Computed values

According to r2SCAN+rVV10 with PBEsol's Born charges and ε∞, rock-salt MgO co-substituted on the Mg site by 2 Sc and 2 Li in 16 formula units (lowest-energy arrangement found, stress-free, space group C2/m, pseudocubic axes with a ≤ b ≤ c, single domain at 0 K, clamped strain) (remark: this method missed its lab check; r2SCAN+rVV10 misses the rise in permittivity seen in real (Be,Mg)O films) has a mean static relative permittivity of 11.7, a static k-value in the a direction of 11.3, a total (electronic + ionic) dielectric constant along b of 12.0 and a static permittivity parallel to the c axis of 12.0.
At the r2SCAN+rVV10 with PBEsol's Born charges and ε∞ level, the perovskite phase of KNbO3 ((111) film, in-plane biaxial strain of +2%, s.g. Cm, pseudocubic lattice vectors a ≤ b ≤ c, one domain, T = 0 K, at fixed strain) (remark: this method missed its lab check) shows a mean static relative permittivity of 29.0, an out-of-plane static dielectric constant of 29.7, a static k-value in the a direction of 28.9, a total (electronic + ionic) dielectric constant along b of 29.1 and a static permittivity parallel to the c axis of 29.1.
According to DFT (LDA), tetragonal (P42/nmc) Hf0.75Zr0.25O2 doped with 6.25 at.% Ti (cation basis) (fully relaxed Hf23Zr7Ti2O64 supercell, one special quasi-random structure) (remark: the same calculation in r2SCAN+rVV10 missed its lab check; the cell is held, and may deform if free; linear only in small fields; the atoms moved further after the cell was relaxed, which leaves some stress) has a mean static relative permittivity at constant strain of 62.0, a smallest principal value of εr^S (static) of 19.7, a median principal value of the static relative permittivity tensor, constant strain of 74.9 and a largest eigenvalue of the static dielectric tensor at fixed strain of 91.3.
At the DFT (LDA) level, perovskite-type BaTiO3 in which lanthanum replaces 2 of the barium atoms and scandium replaces 2 of the titanium atoms in 8 formula units (1 SQS, σ = 0, Cm, apc ≤ bpc ≤ cpc, monodomain, 0 K, clamped lattice) (remark: the same calculation in r2SCAN+rVV10 missed its lab check; the cell is polar, so this may be a frozen ferroelectric's response) shows a mean static relative permittivity of 79.4, a static k-value in the a direction of 128, a total (electronic + ionic) dielectric constant along b of 55.4 and a static permittivity parallel to the c axis of 55.4.
According to r2SCAN+rVV10, P42/nmc-phase HfO2 whose cation sites are 6.25% Na and whose O sites are 4.69% vacant, the vacancies compensating the dopant (fully relaxed Hf30Na2O61 supercell, one special quasi-random structure) (remark: this method missed its lab check; the tetragonal cell is distorted, and is tetragonal only on average) has a mean static relative permittivity at constant strain of 26.0, a smallest principal value of εr^S (static) of 22.7, a median principal value of the static relative permittivity tensor, constant strain of 23.6 and a largest eigenvalue of the static dielectric tensor at fixed strain of 31.9.
According to r2SCAN+rVV10, polar orthorhombic Hf0.5Zr0.5O2 (space group Pca2_1) with 3.12% of the cations replaced by Ga and 3.12% by P (fully relaxed Hf15Zr15GaPO64 supercell, one special quasi-random structure) has a mean static relative permittivity at constant strain of 23.8, a static dielectric constant along the long a axis at fixed strain of 19.8, a constant-strain static dielectric constant, b-axis component of 24.8 and a polar-axis (c) static dielectric constant, strain-clamped of 26.8.
At the DFT (LDA) level, perovskite-type SrZrO3 in which aluminum replaces 1 of the zirconium atoms and fluorine replaces 1 of the oxygen atoms in 8 formula units (most stable configuration found, fully relaxed, P1 symmetry, pseudocubic a ≤ b ≤ c, clamped single-domain values at 0 K) (remark: the same calculation in r2SCAN+rVV10 missed its lab check; the cell is polar, so this may be a frozen ferroelectric's response) shows a mean static relative permittivity of 31.9, a static k-value in the a direction of 30.2, a total (electronic + ionic) dielectric constant along b of 29.8 and a static permittivity parallel to the c axis of 35.5.
At the DFT (PBEsol) level, Hf0.5Zr0.5O2 with the monoclinic P21/c structure and dual cation substitution by Ba (6.25%) and Nb (12.5%) (fully relaxed Hf13Zr13Nb4Ba2O64 supercell, one special quasi-random structure) shows a mean static relative permittivity at constant strain of 23.0, a smallest principal value of εr^S (static) of 18.1, a median principal value of the static relative permittivity tensor, constant strain of 25.1 and a largest eigenvalue of the static dielectric tensor at fixed strain of 25.8.
At the r2SCAN+rVV10 level, polar orthorhombic Hf0.5Zr0.5O2 (space group Pca2_1) with 3.12% of the cations replaced by Ba and 6.25% by Ta (fully relaxed Zr15Hf14Ta2BaO64 supercell, one special quasi-random structure) shows a mean static relative permittivity at constant strain of 24.5, a static dielectric constant along the long a axis at fixed strain of 21.5, a constant-strain static dielectric constant, b-axis component of 27.0 and a polar-axis (c) static dielectric constant, strain-clamped of 25.0.
At the DFT (LDA) level, monoclinic (P21/c) Hf0.25Zr0.75O2 with Al on 12.5% of the cation sites and compensating vacancies on 3.12% of the O sites (stress-free, one quasi-random Zr21Hf7Al4O62 cell) shows a mean static relative permittivity at constant strain of 18.6, a smallest principal value of εr^S (static) of 15.5, a median principal value of the static relative permittivity tensor, constant strain of 19.7 and a largest eigenvalue of the static dielectric tensor at fixed strain of 20.6.